DFT results

HSE06 gives extra O atom at an interstitial site near the amorphous Al2O3/amorphous SiO2 interface (2.6 Å into the amorphous Al2O3 from interface 1, bonded to 1 Al + 1 Si at charge +1, bonded to 1 Al + 1 Si at charge -2) (remark: one site in one model; a metastable level; the glass itself may hold the carrier; includes a wider rearrangement of the stack; the defect moves or rebonds away from this site; not converged with the cell's size; its depth differs with its charge; this method missed its lab check) a (0/-1) charge transition level above the VBM of amorphous Al2O3 of 0.86 eV, a separation between the amorphous Al2O3 conduction-band edge and the 0/-1 trap level, E_C − E_t of 4.57 eV, a (0/-1) charge transition level above the VBM of amorphous SiO2 of 1.38 eV and a separation between the amorphous SiO2 conduction-band edge and the 0/-1 trap level, E_C − E_t of 6.09 eV.